r2SCAN+SOC predicts that tetragonal YScAg₄ (space group No. 123) has a DOS near E_F (about ±0.4 eV) of 0.402 states/eV per atom.
GGA-PBEsol gives an iron-for-indium substitution in delafossite AgInO₂ (14.3% Fe-doped) a cell spin magnetic moment of 1.073 Bohr magnetons and a largest atomic spin magnetic moment of 1.068 Bohr magnetons.
HSE predicts that the (010) monoclinic Bi₃TeSe₃ surface (space group No. 11) (film 6.1 angstroms in thickness) has a computed energy gap of 0.00 eV.
r²SCAN predicts that Ge substituting for O in zircon-type ScVO4 (space group I41/amd) (1 in 24) (remark: doubtful: two programs disagree under PBEsol) has a largest atomic spin magnetic moment of 0.858 Bohr magnetons.
r²SCAN gives a nitrogen-for-arsenic substitution in triclinic In₅GaAs₂Sb₄ (space group No. 1) (site fraction 1/6) a lattice constant a of 6.253 Å, a b lattice parameter of 7.685 Å, a c lattice constant of 8.843 Å, a mean distance between the dopant and its 4 nearest neighbours of 2.201 Å and a per-atom volume change ΔV/V_0 of -3.313 %.
GAM gives Ge substituting for Si in Ba2Ga3Si (space group Fmmm) (1 in 4) a DOS near E_F (about ±0.4 eV) of 0.568 states/eV per atom.
PBEsol+D3(BJ) predicts that a neutral vacant sulfur site (site 2 of 6) in trigonal MgHgZn₄S₆ (space group No. 156) (36-atom host supercell, chemical potentials taken from the elemental phases) (remark: doubtful: it includes the strain energy of another functional's geometry) has a defect formation enthalpy ΔH_f of 4.45 eV.
GGA-PBEsol predicts that a neutral vacant cadmium site in orthorhombic BaCdS₂ (space group No. 62) (calculated in a cell of 32 atoms) (remark: doubtful: a label or description may not fit the structure that was computed) has a mean outward relaxation of the nearest neighbours around the defect of 0.032 Å.
r2SCAN+SOC predicts that a neutral interstitial helium atom in monoclinic CsPd₂F₅ (space group No. 12) (calculated in a cell of 32 atoms) (remark: doubtful: the cells may differ in a second way, such as a distortion that only some of them made, so their differences needn't come from the stated change) has a DOS near E_F (about ±0.4 eV) of 0.263 states/eV per atom.
HSEsol+SOC gives the (100) surface of CaPd2GeSi (space group I4mm) (6.3 Å film) (remark: doubtful) a DOS near E_F (about ±0.2 eV) of 0.484 states/eV per atom.
HSE gives a neutral vacant nitrogen site (site 1 of 3) in monoclinic PbN₃Cl (space group No. 11) (calculated in a cell of 40 atoms) a mean outward relaxation of the nearest neighbours around the defect of -0.787 Å and a greatest distance moved by any host atom of 0.836 Å.
r²SCAN predicts that a neutral vacant carbon site in rhombohedral Hf₂ZnC (space group No. 166) (calculated in a cell of 28 atoms) has a DOS near E_F (about ±0.4 eV) of 0.438 states/eV per atom.
HISS predicts that a vanadium-for-zirconium substitution in rhombohedral Hf₃Zr₃NbN₈ (space group No. 166) (site fraction 1/6) has a cell spin magnetic moment of 1.144 Bohr magnetons and a largest atomic spin magnetic moment of 2.151 Bohr magnetons.
MS-PBEl gives rhombohedral TaIrCu₃Ni (space group No. 160) a DOS near E_F (about ±0.4 eV) of 0.600 states/eV per atom and a TaIrCu₄–TaIrNi₄ mixing energy (F-43m endmembers as reference) of 20.91 meV/atom.
optB88-vdW predicts that a copper-for-nickel substitution in tetragonal HfNi₂Si₂ (space group No. 139) (25% Cu-doped) has a DOS near E_F (about ±0.4 eV) of 0.442 states/eV per atom.
MS1 predicts that Al4Zr3O12 (space group R-3) has a computed energy gap of 4.79 eV.